Relaxed structures from a DFT study of an O vacancy near the interface of HfO2 on GaN(0001)

They can include metastable forms and reference structures, such as a clean host or a free molecule. Learned potentials proposed many of the starting structures, and made any amorphous part.

A periodic cell (Ga75H4Hf36N75O72, charge +1, net moment 1 μB), relaxed in r2SCAN:
262
Lattice="11.4785 0 0 -0.4415 11.47 0 0.3635 -0.1144 23.3649" pbc="T T T"
N 6.721 0.436 0.05
N 8.902 2.631 0.015
N 5.758 3.445 0.037
N 0.579 1.661 0.077
N 2.539 4.04 0.108
N 10.914 4.767 0.119
N 10.266 7.894 0.081
N 0.981 10.295 0.08
N 4.839 6.431 0.156
N 1.829 7.067 0.212
N 6.998 8.642 0.184
N 4.141 9.367 0.199
N 3.649 1.025 0.291
N 7.997 5.66 0.266
N 9.33 10.961 0.278
Ga 4.346 4.606 0.743
Ga 0.549 8.474 0.738
Ga 8.822 9.107 0.7
Ga 2.781 10.639 0.749
Ga 8.483 0.876 0.778
Ga 5.386 1.667 0.819
Ga 10.681 2.947 0.764
Ga 7.535 3.813 0.78
Ga 1.212 5.295 0.827
Ga 9.808 6.146 0.848
Ga 5.84 10.101 0.836
Ga 2.237 2.252 0.878
Ga -0.341 11.45 0.937
Ga 6.632 6.877 0.972
Ga 3.521 7.645 0.976
N 8.466 0.78 2.732
N 10.671 3.019 2.747
N 7.568 3.83 2.744
N 4.436 4.593 2.723
N 0.509 8.419 2.719
N 8.882 9.155 2.7
N 2.731 10.691 2.734
N 5.375 1.559 2.756
N 2.266 2.276 2.804
N 1.342 5.335 2.775
N 9.769 6.123 2.786
N 5.822 9.989 2.78
N -0.373 11.448 2.836
N 6.659 6.871 2.861
N 3.572 7.644 2.87
Ga 6.707 0.292 3.413
Ga 3.61 1 3.397
Ga 8.902 2.551 3.404
Ga 5.791 3.345 3.394
Ga 2.688 4.074 3.414
Ga 11.072 4.81 3.421
Ga 8.015 5.598 3.444
Ga 1.781 7.121 3.431
Ga 10.219 7.917 3.393
Ga 7.135 8.685 3.415
Ga 4.055 9.448 3.424
Ga 0.979 10.171 3.42
Ga 9.316 10.93 3.394
Ga 0.5 1.772 3.45
Ga 4.886 6.345 3.457
N 3.611 0.991 5.35
N 5.809 3.307 5.348
N 6.709 0.24 5.357
N 0.509 1.764 5.392
N 8.909 2.53 5.367
N 2.712 4.061 5.37
N 11.099 4.816 5.38
N 8.019 5.591 5.39
N 4.917 6.348 5.394
N 1.818 7.108 5.386
N 10.225 7.886 5.359
N 7.14 8.647 5.368
N 4.054 9.407 5.374
N 0.963 10.162 5.374
N 9.339 10.925 5.35
Ga 8.474 0.735 6
Ga 5.38 1.51 5.972
Ga 2.287 2.265 5.996
Ga 10.67 3.04 6.036
Ga 7.578 3.8 6.002
Ga 4.48 4.565 6.011
Ga 1.385 5.325 6.03
Ga 9.79 6.104 6.019
Ga 6.686 6.868 6.022
Ga 3.59 7.624 6.016
Ga 0.502 8.383 6.03
Ga 8.902 9.149 6.022
Ga 5.82 9.92 6.003
Ga 2.73 10.678 6.004
Ga 11.106 11.438 5.994
N 5.399 1.477 7.918
N 11.559 -0.033 7.952
N 8.488 0.705 7.959
N 2.303 2.245 7.952
N 10.694 3.035 8.013
N 7.589 3.782 7.96
N 4.497 4.55 7.958
N 1.405 5.31 8.003
N 9.798 6.087 7.984
N 6.686 6.854 7.986
N 3.6 7.6 7.982
N 0.505 8.363 7.996
N 8.909 9.137 7.983
N 5.822 9.89 7.955
N 2.736 10.656 7.957
Ga 6.712 0.196 8.569
Ga 3.644 0.971 8.556
Ga 0.549 1.732 8.601
Ga 8.912 2.49 8.563
Ga 5.809 3.255 8.555
Ga 2.746 4.023 8.589
Ga 8.025 5.581 8.583
Ga 4.92 6.325 8.628
Ga 1.842 7.098 8.631
Ga 7.146 8.638 8.636
Ga 4.064 9.381 8.596
Ga 0.959 10.163 8.572
Ga 9.377 10.906 8.626
Ga 11.118 4.836 8.658
Ga 10.211 7.864 8.655
N 6.737 0.159 10.521
N 3.691 0.946 10.499
N 8.919 2.461 10.539
N 5.813 3.216 10.496
N 2.789 3.976 10.545
N 8.017 5.562 10.538
N 0.962 10.161 10.519
N 0.585 1.731 10.595
N 4.904 6.301 10.614
N 1.837 7.082 10.63
N 10.204 7.853 10.627
N 7.146 8.631 10.601
N 4.064 9.368 10.559
N 9.415 10.898 10.598
N 11.14 4.843 10.686
Ga 7.566 3.76 11.002
Ga 8.486 0.647 11.109
Ga 2.398 2.194 11.136
Ga 10.694 3.015 11.056
Ga 0.492 8.402 11.12
Ga 2.736 10.652 11.088
Ga 5.453 1.439 11.173
Ga 4.537 4.482 11.223
Ga 1.514 5.243 11.201
Ga 6.699 6.844 11.152
Ga 3.604 7.618 11.236
Ga 5.804 9.892 11.232
Ga 9.729 6.094 11.322
Ga 11.164 11.414 11.256
Ga 8.903 9.136 11.351
O 10.582 2.815 12.925
O 7.492 3.646 12.863
H 8.863 9.262 12.905
O 2.599 10.837 12.915
O 8.376 0.593 13.034
O 5.55 1.123 13.012
O 2.244 5.275 12.985
O 6.469 6.792 13.017
O 0.652 8.57 13.011
O 0.411 0.053 13.149
O 2.568 2.065 13.05
O 4.829 4.146 13.074
O 9.233 6.231 13.11
O 3.466 7.862 13.14
O 5.709 9.856 13.118
Hf 8.781 2.449 13.849
Hf 0.683 1.977 13.94
Hf 1.592 6.978 13.875
Hf 3.976 0.762 14.071
Hf 6.53 5.026 14.114
Hf 5.244 7.982 14.209
Hf 1.187 10.113 14.301
Hf 6.876 11.057 14.459
Hf 3.507 4.353 14.6
O 11.44 5.948 14.696
O 4.789 6.047 14.705
O 1.516 3.568 14.887
O 8.725 4.127 15.014
Hf 9.429 6.132 15.023
O 6.956 8.992 14.997
O 10.338 1.886 15.298
O 2.87 10.669 15.35
O 7.654 1.71 15.447
O 5.619 0.226 15.537
O 1.37 0.962 15.538
O 3.919 2.293 15.528
O 2.441 5.974 15.474
O 1.464 8.267 15.497
O 7.388 6.238 15.707
O 11.246 10.088 15.727
O 5.798 4 15.788
O 8.592 10.864 15.81
O 4.281 8.451 16.067
Hf 0.747 4.849 16.284
O 9.725 7.827 16.301
Hf 11.105 0.342 16.638
Hf 8.12 9.172 16.603
Hf 5.964 2.072 16.685
Hf 9.363 3.026 16.824
O 10.041 5.036 16.822
Hf 4.216 10.388 16.886
Hf 3.019 7.177 17.002
Hf 2.475 2.103 17.145
O 2.634 4.228 17.091
O 11.608 3.196 17.246
Hf 0.045 8.587 17.15
O 6.295 9.912 17.233
Hf 6.604 5.253 17.37
O 4.713 5.961 17.384
O 7.485 3.367 17.549
O 0.591 6.497 17.513
O 3.547 0.422 17.807
O 2.034 8.874 17.901
O 1.008 0.969 18.03
O 9.867 1.439 17.998
O 10.526 10.219 18.04
O 4.341 2.695 18.232
O 6.111 0.739 18.273
O 8.181 6.315 18.461
Hf 10.232 5.917 18.644
O 8.2 9.288 18.737
Hf 3.757 4.668 18.813
O 4.443 9.757 18.868
O 2.956 6.622 19.027
O 10.626 7.836 19.139
Hf 11.48 2.344 19.2
Hf 6.426 10.408 19.205
O 1.903 3.254 19.346
O 5.814 4.747 19.259
O 10.159 4.022 19.406
Hf 4.38 0.97 19.685
Hf 2.85 8.89 19.758
Hf 9.742 10.444 19.886
Hf 8.016 7.555 20.109
O 8.411 0.073 20.34
O 11.338 0.613 20.381
O 6.471 8.79 20.502
O 2.526 10.722 20.462
O 5.606 2.371 20.735
O 5.817 -0.059 20.763
O 3.791 4.656 20.943
O 9.722 6.138 20.859
O 1.475 7.935 20.964
O 2.832 1.593 21.094
O 1.15 5.302 21.145
O 4.05 7.849 21.051
O 9.157 8.828 21.138
O 11.329 9.84 21.059
O 11.478 2.925 21.237
O 7.977 3.444 21.164
Hf 6.123 4.302 21.19
O 6.85 6.341 21.275
Hf 10.978 7.834 21.322
Hf 7.198 1.259 21.466
Hf 1.977 3.422 21.482
Hf 1.466 -0.028 21.578
Hf 9.941 4.099 21.585
Hf 2.684 6.417 21.576
Hf 5.689 8 22.186
H 3.989 1.011 22.64
H 8.191 5.785 22.649
H 9.749 10.876 22.627

A periodic cell (Ga75H4Hf36N75O72, charge +2), relaxed in r2SCAN:
262
Lattice="11.4785 0 0 -0.4415 11.47 0 0.3635 -0.1144 23.3649" pbc="T T T"
N 8.892 2.636 0.028
N 5.752 3.452 0.044
N 6.712 0.44 0.056
N 0.568 1.672 0.085
N 2.532 4.048 0.112
N 10.907 4.775 0.124
N 10.258 7.902 0.084
N 0.973 10.303 0.084
N 4.833 6.439 0.162
N 1.824 7.077 0.213
N 6.991 8.651 0.191
N 4.135 9.374 0.204
N 3.639 1.034 0.292
N 7.989 5.67 0.271
N 9.323 10.969 0.283
Ga 4.339 4.614 0.743
Ga 0.542 8.482 0.736
Ga 8.815 9.115 0.698
Ga 2.775 10.647 0.747
Ga 8.474 0.882 0.781
Ga 5.377 1.674 0.819
Ga 10.67 2.956 0.763
Ga 7.529 3.822 0.781
Ga 1.206 5.306 0.825
Ga 9.801 6.154 0.85
Ga 5.832 10.106 0.839
Ga 2.228 2.262 0.878
Ga -0.348 11.458 0.938
Ga 6.623 6.886 0.972
Ga 3.515 7.653 0.974
N 8.459 0.787 2.736
N 10.664 3.028 2.749
N 7.561 3.838 2.747
N 4.429 4.6 2.725
N 0.503 8.427 2.72
N 8.876 9.162 2.701
N 2.724 10.699 2.735
N 0.062 -0.014 2.838
N 5.368 1.567 2.756
N 2.259 2.284 2.807
N 1.335 5.343 2.776
N 9.762 6.131 2.789
N 5.815 9.996 2.783
N 6.652 6.879 2.862
N 3.565 7.652 2.87
Ga 6.7 0.299 3.412
Ga 3.603 1.008 3.394
Ga 0.492 1.781 3.449
Ga 8.895 2.559 3.402
Ga 5.784 3.352 3.392
Ga 2.681 4.082 3.412
Ga 11.066 4.818 3.419
Ga 8.008 5.606 3.442
Ga 1.775 7.129 3.428
Ga 10.213 7.925 3.392
Ga 7.129 8.692 3.413
Ga 4.048 9.455 3.422
Ga 0.973 10.179 3.417
Ga 9.309 10.938 3.392
Ga 4.879 6.353 3.455
N 3.604 0.999 5.347
N 5.801 3.316 5.346
N 9.332 10.934 5.348
N 6.702 0.249 5.356
N 0.502 1.773 5.391
N 8.902 2.538 5.367
N 2.705 4.069 5.369
N 11.093 4.824 5.379
N 8.012 5.599 5.389
N 4.91 6.356 5.392
N 1.811 7.117 5.384
N 10.218 7.895 5.357
N 7.134 8.655 5.366
N 4.047 9.416 5.372
N 0.956 10.171 5.372
Ga 11.54 -0.023 5.99
Ga 8.467 0.743 5.996
Ga 5.373 1.518 5.969
Ga 2.28 2.273 5.991
Ga 10.664 3.05 6.033
Ga 7.57 3.808 5.998
Ga 4.473 4.574 6.007
Ga 1.379 5.333 6.026
Ga 9.784 6.112 6.014
Ga 6.678 6.877 6.018
Ga 3.584 7.632 6.012
Ga 0.496 8.392 6.026
Ga 8.895 9.158 6.018
Ga 5.813 9.928 5.999
Ga 2.724 10.686 6
N 11.553 -0.024 7.946
N 5.393 1.485 7.913
N 2.297 2.253 7.946
N 5.817 9.898 7.949
N 8.483 0.714 7.953
N 10.688 3.045 8.009
N 7.582 3.79 7.956
N 4.491 4.558 7.953
N 1.4 5.318 7.998
N 9.792 6.095 7.979
N 6.679 6.862 7.981
N 3.594 7.608 7.976
N 0.5 8.372 7.989
N 8.903 9.145 7.978
N 2.73 10.664 7.951
Ga 6.706 0.205 8.563
Ga 3.638 0.979 8.55
Ga 0.543 1.74 8.595
Ga 8.905 2.498 8.558
Ga 5.801 3.263 8.552
Ga 2.741 4.029 8.584
Ga 8.018 5.589 8.576
Ga 4.913 6.333 8.625
Ga 1.836 7.107 8.625
Ga 10.206 7.873 8.649
Ga 7.14 8.646 8.631
Ga 4.058 9.389 8.591
Ga 0.953 10.172 8.567
Ga 9.371 10.915 8.621
Ga 11.113 4.846 8.651
N 6.731 0.169 10.512
N 3.685 0.953 10.491
N 8.913 2.472 10.53
N 5.804 3.226 10.491
N 2.782 3.983 10.537
N 8.009 5.569 10.528
N 0.956 10.171 10.511
N 0.577 1.741 10.584
N 4.896 6.308 10.608
N 1.829 7.093 10.616
N 10.201 7.861 10.617
N 7.141 8.639 10.593
N 4.058 9.375 10.551
N 9.409 10.907 10.589
N 11.134 4.853 10.675
Ga 7.558 3.768 10.997
Ga 8.48 0.655 11.104
Ga 2.391 2.2 11.129
Ga 10.688 3.025 11.051
Ga 6.692 6.852 11.147
Ga 0.487 8.414 11.114
Ga 2.731 10.659 11.083
Ga 5.446 1.447 11.167
Ga 4.526 4.49 11.225
Ga 1.51 5.253 11.189
Ga 3.597 7.626 11.232
Ga 5.799 9.901 11.226
Ga 11.599 -0.046 11.252
Ga 9.72 6.103 11.309
Ga 8.898 9.143 11.344
O 10.58 2.827 12.915
O 7.485 3.655 12.853
H 8.867 9.264 12.897
O 2.594 10.836 12.909
O 8.373 0.604 13.024
O 5.544 1.129 13.002
O 2.558 2.062 13.036
O 2.212 5.293 12.967
O 6.469 6.797 13.009
O 0.647 8.569 13.002
O 0.405 0.063 13.139
O 4.813 4.156 13.074
O 9.245 6.238 13.097
O 3.467 7.867 13.13
O 5.71 9.863 13.108
Hf 8.777 2.459 13.842
Hf 0.681 1.989 13.937
Hf 1.594 6.987 13.878
Hf 3.969 0.767 14.062
Hf 6.528 5.033 14.11
Hf 5.244 7.993 14.206
Hf 1.179 10.12 14.298
Hf 6.873 11.068 14.453
Hf 3.524 4.358 14.63
O 11.439 5.959 14.694
O 4.791 6.062 14.702
O 1.525 3.578 14.879
O 8.713 4.14 15.003
Hf 9.427 6.143 15.014
O 6.955 9.004 14.992
O 10.331 1.901 15.291
O 2.863 10.679 15.344
O 7.645 1.721 15.436
O 5.615 0.231 15.529
O 1.361 0.967 15.53
O 3.915 2.293 15.524
O 2.444 5.985 15.473
O 1.462 8.28 15.495
O 7.383 6.242 15.698
O 11.236 10.096 15.721
O 5.768 4.01 15.778
O 8.587 10.879 15.806
O 4.275 8.46 16.061
Hf 0.746 4.858 16.278
O 9.719 7.833 16.299
Hf 11.094 0.35 16.631
Hf 8.118 9.186 16.601
Hf 5.957 2.077 16.68
Hf 9.356 3.038 16.816
O 10.036 5.045 16.811
Hf 4.211 10.395 16.88
Hf 3.014 7.189 17.005
Hf 2.469 2.105 17.14
O 2.637 4.231 17.081
Hf 0.04 8.597 17.145
O 11.605 3.207 17.241
O 6.291 9.92 17.229
Hf 6.597 5.267 17.366
O 4.705 5.97 17.384
O 7.472 3.381 17.532
O 0.587 6.505 17.507
O 3.54 0.428 17.805
O 2.027 8.882 17.902
O 1 0.978 18.023
O 9.86 1.454 17.992
O 10.514 10.227 18.034
O 4.334 2.701 18.231
O 6.103 0.747 18.268
O 8.172 6.324 18.457
Hf 10.225 5.928 18.634
O 8.192 9.296 18.737
Hf 3.749 4.674 18.813
O 4.438 9.762 18.863
O 2.947 6.626 19.031
O 10.619 7.844 19.138
Hf 11.474 2.353 19.194
Hf 6.419 10.416 19.201
O 1.897 3.271 19.346
O 5.808 4.753 19.258
O 10.155 4.036 19.401
Hf 4.373 0.979 19.682
Hf 2.845 8.903 19.758
Hf 9.736 10.452 19.883
Hf 8.01 7.564 20.107
O 8.405 0.081 20.34
O 11.335 0.622 20.374
O 6.465 8.8 20.504
O 2.517 10.734 20.459
O 5.603 2.379 20.737
O 5.81 -0.052 20.761
O 3.782 4.665 20.945
O 9.713 6.147 20.859
O 1.467 7.947 20.963
O 2.824 1.604 21.096
O 4.042 7.859 21.056
O 9.149 8.836 21.138
O 11.319 9.851 21.062
O 11.468 2.931 21.234
O 7.976 3.453 21.167
Hf 6.121 4.308 21.184
O 1.133 5.313 21.153
O 6.842 6.351 21.278
Hf 10.97 7.843 21.319
Hf 7.19 1.26 21.467
Hf 1.968 3.432 21.478
Hf 1.458 -0.018 21.575
Hf 9.938 4.116 21.573
Hf 2.672 6.427 21.569
Hf 5.683 8.005 22.181
H 3.978 1.022 22.642
H 9.743 10.883 22.632
H 8.184 5.792 22.654

A periodic cell (Ga75H4Hf36N75O72, charge +1, net moment 1 μB), relaxed in r2SCAN:
262
Lattice="11.4785 0 0 -0.4415 11.47 0 0.3635 -0.1144 23.3649" pbc="T T T"
N 6.703 0.463 0.05
N 0.587 1.74 0.077
N 8.883 2.669 0.062
N 5.726 3.473 0.066
N 2.529 4.093 0.126
N 10.258 7.924 0.058
N 0.975 10.328 0.057
N 10.906 4.797 0.163
N 4.812 6.46 0.187
N 6.988 8.662 0.178
N 4.118 9.393 0.199
N 3.636 1.059 0.297
N 7.987 5.678 0.265
N 1.816 7.097 0.255
N 9.325 11.002 0.261
Ga 0.528 8.506 0.726
Ga 8.819 9.137 0.67
Ga 2.768 10.674 0.747
Ga 8.465 0.904 0.774
Ga 5.372 1.693 0.828
Ga 10.667 2.984 0.795
Ga 7.5 3.841 0.802
Ga 4.326 4.636 0.769
Ga 9.8 6.19 0.847
Ga 5.832 10.126 0.824
Ga 0.101 0.035 0.895
Ga 2.241 2.299 0.894
Ga 1.194 5.324 0.861
Ga 6.62 6.904 0.971
Ga 3.504 7.679 1.002
N 8.455 0.806 2.728
N 4.424 4.622 2.744
N 0.496 8.452 2.712
N 8.873 9.185 2.682
N 2.72 10.72 2.729
N 0.061 0.012 2.805
N 5.366 1.585 2.763
N 2.26 2.309 2.818
N 10.659 3.048 2.768
N 7.553 3.859 2.759
N 1.329 5.365 2.801
N 9.755 6.155 2.787
N 5.81 10.015 2.771
N 6.648 6.899 2.86
N 3.561 7.676 2.889
Ga 6.699 0.315 3.408
Ga 3.601 1.027 3.398
Ga 0.491 1.797 3.448
Ga 8.888 2.575 3.404
Ga 5.778 3.37 3.403
Ga 2.677 4.105 3.428
Ga 11.055 4.842 3.429
Ga 8.005 5.629 3.443
Ga 1.765 7.155 3.433
Ga 10.207 7.95 3.385
Ga 7.129 8.714 3.402
Ga 4.045 9.481 3.423
Ga 0.964 10.204 3.405
Ga 9.312 10.958 3.374
Ga 4.878 6.375 3.464
N 3.605 1.014 5.348
N 9.334 10.95 5.335
N 6.702 0.262 5.353
N 0.501 1.786 5.389
N 8.9 2.551 5.365
N 5.802 3.33 5.354
N 2.703 4.087 5.379
N 11.085 4.84 5.386
N 8.011 5.616 5.388
N 4.91 6.374 5.399
N 1.806 7.136 5.385
N 10.216 7.912 5.35
N 7.133 8.672 5.357
N 4.046 9.435 5.37
N 0.955 10.187 5.362
Ga 11.539 -0.011 5.984
Ga 8.469 0.757 5.99
Ga 5.374 1.53 5.968
Ga 2.279 2.287 5.986
Ga 10.66 3.061 6.031
Ga 7.574 3.825 5.995
Ga 4.473 4.589 6.008
Ga 1.373 5.352 6.025
Ga 9.779 6.132 6.016
Ga 6.681 6.894 6.015
Ga 3.579 7.652 6.008
Ga 0.49 8.409 6.021
Ga 8.895 9.175 6.008
Ga 5.812 9.942 5.994
Ga 2.72 10.701 5.997
N 11.555 -0.019 7.941
N 8.483 0.726 7.95
N 5.396 1.495 7.913
N 2.299 2.265 7.937
N 5.814 9.908 7.945
N 2.729 10.677 7.949
N 10.687 3.047 8.01
N 7.594 3.804 7.951
N 4.494 4.567 7.956
N 1.393 5.332 7.995
N 9.788 6.112 7.981
N 6.685 6.873 7.979
N 3.587 7.625 7.972
N 0.496 8.381 7.984
N 8.904 9.157 7.969
Ga 3.637 0.993 8.543
Ga 5.82 3.274 8.535
Ga 6.71 0.211 8.555
Ga 0.551 1.744 8.584
Ga 8.905 2.508 8.565
Ga 2.733 4.043 8.564
Ga 11.103 4.853 8.641
Ga 8.021 5.598 8.585
Ga 4.912 6.353 8.6
Ga 1.831 7.119 8.623
Ga 7.143 8.659 8.62
Ga 4.056 9.402 8.589
Ga 0.954 10.174 8.562
Ga 9.372 10.924 8.61
Ga 10.206 7.887 8.652
N 6.737 0.169 10.506
N 3.684 0.97 10.486
N 5.84 3.235 10.475
N 2.773 4.003 10.521
N 8.014 5.577 10.545
N 0.963 10.158 10.504
N 0.599 1.731 10.571
N 8.914 2.474 10.552
N 4.894 6.327 10.578
N 1.826 7.092 10.627
N 10.201 7.876 10.625
N 7.142 8.652 10.581
N 4.056 9.385 10.557
N 9.409 10.91 10.575
N 11.117 4.85 10.666
Ga 10.709 3.013 11.024
Ga 7.577 3.78 11.044
Ga 8.484 0.652 11.103
Ga 5.452 1.459 11.131
Ga 2.4 2.222 11.132
Ga 4.54 4.501 11.121
Ga 6.689 6.867 11.116
Ga 0.487 8.414 11.146
Ga 2.725 10.673 11.074
Ga 1.476 5.257 11.16
Ga 3.59 7.632 11.226
Ga 5.8 9.906 11.216
Ga 11.162 11.41 11.223
Ga 9.727 6.12 11.325
Ga 8.895 9.154 11.338
O 10.656 2.759 12.88
O 7.546 3.687 12.935
H 8.821 9.301 12.891
O 2.578 10.886 12.897
O 8.408 0.574 13.032
O 5.56 1.155 12.954
O 4.794 4.127 12.964
O 2.104 5.186 13.006
O 6.427 6.826 12.969
O 0.657 8.575 13.034
O 0.405 -0.003 13.097
O 2.6 2.18 13.064
O 9.265 6.282 13.119
O 3.438 7.827 13.131
O 5.71 9.849 13.114
Hf 8.871 2.446 13.816
Hf 0.684 1.845 13.926
Hf 1.536 6.98 13.908
Hf 4.041 0.729 14.039
Hf 6.398 5.05 14.079
Hf 5.257 8.004 14.163
Hf 3.363 4.291 14.358
Hf 1.248 10.119 14.381
Hf 6.969 10.993 14.46
O 4.672 5.988 14.629
O 11.436 5.909 14.806
O 9.23 4.038 14.984
Hf 9.384 6.092 15.022
O 6.99 8.97 14.985
O 1.539 3.305 15.13
O 10.454 1.738 15.266
O 3.044 10.578 15.297
O 1.496 0.672 15.379
O 4.028 2.306 15.445
O 5.731 0.229 15.481
O 7.79 1.758 15.484
O 2.436 5.874 15.498
O 7.325 6.22 15.536
O 1.551 8.219 15.493
O 11.235 9.951 15.73
O 6.022 3.955 15.763
O 8.623 10.793 15.844
O 4.415 8.451 16.049
Hf 0.8 4.799 16.331
O 9.683 7.765 16.319
Hf 11.09 0.252 16.587
Hf 5.987 2.065 16.643
Hf 8.113 9.097 16.654
Hf 9.196 2.925 16.816
Hf 3.225 7.126 16.902
Hf 4.313 10.421 16.906
Hf 2.611 2.075 16.995
O 9.004 5.023 17.117
Hf 0.022 8.495 17.209
O 6.332 9.873 17.248
O 2.527 4.156 17.26
O 4.804 5.859 17.325
O 11.095 3.642 17.4
Hf 6.806 5.181 17.402
O 0.249 6.352 17.52
O 0.915 1.343 17.742
O 7.367 3.15 17.705
O 3.478 0.361 17.787
O 1.994 8.72 17.884
O 9.863 1.364 17.969
O 10.663 10.214 18.08
O 5.987 0.616 18.182
O 4.325 2.661 18.197
O 7.952 6.625 18.522
Hf 10.039 5.821 18.636
Hf 3.82 4.683 18.819
O 8.244 9.418 18.772
O 4.46 9.633 18.826
O 2.989 6.586 18.906
Hf 11.395 2.456 19.203
O 10.535 7.789 19.152
Hf 6.43 10.418 19.221
O 5.88 4.734 19.251
O 1.763 3.281 19.491
O 10.008 4.037 19.605
Hf 4.338 0.977 19.683
Hf 2.85 8.807 19.707
Hf 9.761 10.524 19.866
Hf 8.015 7.628 20.225
O 8.398 0.159 20.341
O 11.455 0.655 20.276
O 2.568 10.687 20.395
O 6.47 8.87 20.573
O 5.791 -0.036 20.727
O 5.559 2.387 20.72
O 3.848 4.687 20.939
O 9.627 6.192 20.909
O 4.048 7.777 21.021
O 1.492 7.874 20.956
O 11.401 9.846 20.952
O 2.836 1.582 21.096
O 7.9 3.421 21.23
Hf 6.056 4.336 21.202
O 1.16 5.284 21.227
O 9.2 8.965 21.169
O 11.35 2.905 21.304
O 6.804 6.369 21.319
Hf 10.975 7.856 21.26
Hf 1.524 -0.06 21.511
Hf 7.162 1.303 21.46
Hf 1.833 3.375 21.547
Hf 9.84 4.111 21.679
Hf 2.693 6.375 21.659
Hf 5.641 8.017 22.197
H 3.97 1.059 22.647
H 9.716 10.907 22.608
H 8.154 5.817 22.655
